DFT results

PET-OMAD-S (machine-learned potential) run on AsBiSiZn [#160] finished: ΔEf = 0.06 eV per atom
WC run on WGeSi [I4mm] (remark: doubtful: it includes the strain energy of another functional's geometry) finished: ΔEf = -0.15 eV per atom
revPBE+D3(BJ) run on BiSb₅Se₃Te₆ [#8] (remark: doubtful: it includes the strain energy of another functional's geometry) finished: ΔEf = -0.21 eV per atom
PBE+D3(BJ) run on Mo₂S₃Se₃W [#8], 2D slab, 1 layer finished: ΔEf = -0.72 eV per atom